DFT results

crystal  space group  theory  C$_{44}$ [GPa]  Poisson's ratio (Voigt–Reuss–Hill average)  longitudinal sound velocity v$_l$ (polycrystalline) [km s⁻¹]  polycrystalline transverse sound velocity [km s⁻¹]  Debye temperature from elastic constants [K]
MgLuZn  P-62m, #189  PET-OMat-S (machine-learned potential)  47.37  0.340  3.435  1.690  202.7
ZnGePAs  R3m, #160  PET-OMAD-S (machine-learned potential)  29.13  0.275  4.859  2.707  324.5
Cd2Hg3Te5  I-4m2  Stillinger-Weber (force field)  19.73  0.328  2.993  1.515  156.4
SrSnSeO$_6$  P312, #149  SevenNet-0+D3(BJ) (machine-learned potential)  39.63  0.309  5.523  2.905  401.9